DFT results

Formula, Space group, Case, Method, Result
CoZnO₂, "P3m1, trigonal", non-spin-polarized, PBE+U, density of states within about 0.4 eV of the Fermi level 0.391 states/eV per atom; energy relative to the ferromagnetic start 2550 meV per Co atom
SrSn3Te4, Pm-3m, -, rSCAN, hole mass (harmonic mean over directions) 0.051 m_e